formula	space group	system	method	remark	result
LaTe2	P4/nmm, #129	spin-unpolarized	r2SCAN+rVV10	-	formation energy -1.64 eV per atom
CoPd5Si3	Amm2, #38	-	PBEsol	-	bulk modulus 192 GPa
(10-11) Ti3NbMn6Al2 surface	P3m1, #156	-	r²SCAN	-	surface energy 2.18 J/m²
Zr2WRe3	P63/mmc, #194	-	r²SCAN	-	magnetic moment 0.00 μB per atom
Mg2MnVO4	Pmma, #51	-	r2SCAN+U	-	bulk modulus 168 GPa
CuAlSeS	Pna21, #33	-	HSE06	-	calculated band gap 2.82 eV
Hf5Co8Rh2In5	I4/m, #87	-	r²SCAN	-	volume 15.6 Å³ per atom
Li8Mn3Ge4O15	P1, #1	-	r2SCAN+U	-	largest atomic moment 3.90 μB; magnetisation 0.00 T; lead of parallel spins over the best other order -160.9 meV per magnetic atom
GaZrO4	C2/m, #12	-	r2SCAN+rVV10	-	volume 12.3 Å³ per atom
SrVO3F	P21/c, #14	-	r²SCAN	-	density 3.82 g/cm³; energy above competing phases 42 meV/atom; cohesive energy 5.78 eV/atom
Ba10Ni5O17	C2/m, #12	-	r²SCAN	the magnetic order is undecided	largest atomic moment 1.20 μB; magnetisation 0.12 T; size of the spin polarisation at Fermi level 79 %; lead of parallel spins over the best other order 0.0 meV per magnetic atom
Ca2Ga2Te5	Pbca	no spin	r²SCAN	-	volume 31.6 Å³ per atom